orthorhombic Ru2Si (space group Pnma), Vac(Ru)-C(i) associate, vacancy on the 4c Ru site whose nearest neighbor is Si at 2.44 Å, in a hole beside the vacant site by r2SCAN + defect scattering theory (remark: not checked against measurements; only metastable, as the same atoms are lower as a pair) => average residual resistivity per at.% over crystal directions, dilute limit 62.2 μΩ cm per at.%, specific residual resistivity along the a axis (dilute limit) 86.3 μΩ cm per at.%, Δρ0,b/c in the dilute limit 35.2 μΩ cm per at.%, residual resistivity increase per at.% of defects along [001], dilute limit 65.1 μΩ cm per at.%
homogeneous gas reaction in which TiH3I and SiH4 swap ligands to yield TiH4 and SiH3I by transition-state theory with Eckart tunneling on ωB97M-V//ωB97X-D3(BJ) (remark: not checked against measurements) => base-10 logarithm of the limiting high-pressure rate constant k∞ in cm³ molecule⁻¹ s⁻¹ at 100 °C -25.6, base-10 logarithm of the limiting high-pressure rate constant k∞ in cm³ molecule⁻¹ s⁻¹ at 200 °C -22.4, base-10 logarithm of the limiting high-pressure rate constant k∞ in cm³ molecule⁻¹ s⁻¹ at 300 °C -20.5, base-10 logarithm of the limiting high-pressure rate constant k∞ in cm³ molecule⁻¹ s⁻¹ at 400 °C -19.3
SnSSe (S-Sn-Se upward) on PtSe2, AbC AcB stacked heterobilayer, anion positions in capital letters, lowest plane first, strained to remove the lattice mismatch by optB86b-vdW (remark: not checked against measurements; rough, as the gap is nearly or fully closed; sensitive to the choice of valence shells) => interlayer spacing d (between the facing atomic planes) 2.902 Å
Ge(111) with a full layer of H, one on each top Ge atom, etch step (*Ge)3GeI + I2(g) → (*Ge)2GeI2 + *GeI (I2 breaking the Ge-Ge back bond), lateral cell area of 1.25 nm² by HSE06-D3(BJ)//r2SCAN+rVV10 with a ωB97M-V cluster correction (remark: not checked against measurements; a ligand bridges two atoms, which the equation doesn't show; other bonds change too) => reaction energy ΔEr from the isolated reactants to the product 1.38 eV
cleavage of one H atom from adsorbed SiH3N(CH3)2 to form SiH2N(CH3)2* and H* on the Sc/Si termination of ScSi(010) (axes chosen so that c < a < b) by harmonic transition-state theory on rev-vdW-DF2 (remark: this method missed its lab check on barriers; no saddle, as the path falls straight to the products) => log10 of the rate constant of the forward reaction in s⁻¹ at 200 °C 12.5, log10 of the rate constant of the forward reaction in s⁻¹ at 300 °C 12.6, log10 of the rate constant of the forward reaction in s⁻¹ at 400 °C 12.7, log10 of the backward rate constant in site⁻¹ s⁻¹ at 300 °C and unit coverages 9.8, log10 of the reactive uptake coefficient per gas-surface collision at T = 300 °C 0.0
a 4-atom Bi cluster on bare TaC(100), lowest form found, unreacted with the surface by PBEsol (remark: the same calculation in r2SCAN+rVV10 missed its lab check) => cluster binding energy per atom vs. separated adatoms on the surface (positive = bound) -0.22 eV, energy required to detach a single atom from the cluster onto the bare surface as an isolated adatom -0.10 eV, Eb/n relative to isolated gas-phase atoms (positive = bound) 3.01 eV, fragmentation energy into adsorbed clusters of 2 and 2 atoms -0.39 eV
wurtzite gallium(III) nitride (space group P63mc), Br(N) center, charge state +2 by HSE06 (partly with r2SCAN force constants) + T-matrix (remark: not checked against measurements; the defect's scattering is probably a little low; a charged defect's resonance can depend on the cell's size) => lowest phonon scattering resonance frequency (sharp or broad) from phase-shift analysis 2.9 THz
surface reaction CH3C(CH3)CH3(ad) → CH3C(CH2)CH3(ad) + H(ad) on the Si termination of tetragonal WSi2(112) in the presence of preadsorbed Si (14.5 atoms per nm²), simulation cell of 1.24 nm² in the surface plane by harmonic transition-state theory on RPBE//rev-vdW-DF2 (remark: the surface itself rearranges; an adsorbed state may be short-lived; the layer rearranges into a lower form than its reference; the search may have missed a lower arrangement of the layer) => log10 of the backward rate constant in site⁻¹ s⁻¹ at 300 °C and unit coverages -3.9
the reaction Si(CH3)3(OCH(CH2N(CH3)2)(CH3))* → Si(CH3)2(OCH(CH2N(CH3)2)(CH3))* + CH3* on Ni(111) by RPBE//rev-vdW-DF2 (remark: not checked against measurements) => reaction energy with each species adsorbed separately 0.31 eV
hexagonal tantalum mononitride (TaN) (space group P-6m2), vacancy-mediated indium diffusion, substitutional on the N site, paired with V_N by optB86b-vdW on r2SCAN geometries (remark: not checked against measurements; a structure wasn't relaxed in its final electronic state; activation energies built on it missed their lab check) => migration energy in the (001) plane 3.89 eV, upper bound on the 3D migration barrier 4.78 eV, highest saddle-point energy for solute jumps, relative to the most stable solute–vacancy pair 2.42 eV
α-cristobalite SiO2(101) with 4.9 single silanols per nm², C atom (in C9H22O4V; bonded to H, O and 2 C; one of 3 alike) of the adsorbed product of the step O-H* + VO(OiPr)3 → O-V(OH)(OiPr)3*, coverage 0.61 per nm² by r2SCAN on r2SCAN+rVV10 geometries (remark: the product may have lower forms) => Bader effective charge of carbon in the ground state 0.44 e, Bader charge of C with the core hole (hole charge included) -0.57 e, gain in QTAIM electron population of the adsorbate due to the core hole (exaggerates the charge transfer) 0.12, full span of initial-state C 1s XPS shifts within the set of like atoms (highest − lowest) 0.25 eV
4H-SiC (space group P63mc), C on Si's site next to interstitial F, on the hexagonal site of Si, net spin 0 μB at charge +1 and 1 μB at charge 0 by HSE06 (remark: one charge is never the lowest (negative U); such values missed their lab check) => emission linewidth at 0 K for hole capture by the 0 charge state 0.46 eV